First-principles data

WC run on LiScNiSi (F-43m) finished: directionally averaged hole effective mass (harmonic mean) = 0.427 mₑ
MS2 run on AuCsSe (Cmcm, #63) finished: directionally averaged hole effective mass (harmonic mean) = 0.917 mₑ
r2SCAN meta-GGA run on Al₄GaBAs₆ (Cm, #8) finished: directionally averaged hole effective mass (harmonic mean) = 0.248 mₑ
DFT (PBEsol) run on Y3In3Bi2O14 (C2) (remark: doubtful) finished: directionally averaged hole effective mass (harmonic mean) = 1.913 mₑ
rMS-RPBEl run on Ge₆SSeTe₄ (P3m1, #156) finished: directionally averaged hole effective mass (harmonic mean) = 0.344 mₑ
SCAN+rVV10 run on GaCsSe₂ (C2/c, #15) finished: directionally averaged hole effective mass (harmonic mean) = 1.294 mₑ
r2SCAN meta-GGA run on In₂S₂Se (I4₁md, #109) (remark: doubtful) finished: directionally averaged hole effective mass (harmonic mean) = 0.903 mₑ
r2SCAN meta-GGA run on SnB₂TiSe₆ (R3̄, #148) finished: directionally averaged hole effective mass (harmonic mean) = 0.371 mₑ
MS2 run on Al₃InSb₂P₂ (P3m1, #156) finished: directionally averaged hole effective mass (harmonic mean) = 0.280 mₑ
PBEsol+D3 run on Mg₂SrAsP (P3̄m1, #164), 2/2 SL finished: directionally averaged hole effective mass (harmonic mean) = 0.285 mₑ
r2SCAN+SOC run on magnesium boron nitride (P4/mmm, #123) (remark: doubtful) finished: directionally averaged hole effective mass (harmonic mean) = 0.835 mₑ
optB88-vdW run on CdLiPTe₄ (I4̄, #82) finished: directionally averaged hole effective mass (harmonic mean) = 0.526 mₑ, Voigt–Reuss–Hill shear modulus = 8.67 GPa, VRH-averaged elastic modulus E = 22.87 GPa, elastic tensor component C11 = 33.25 GPa, elastic tensor component C12 = 12.67 GPa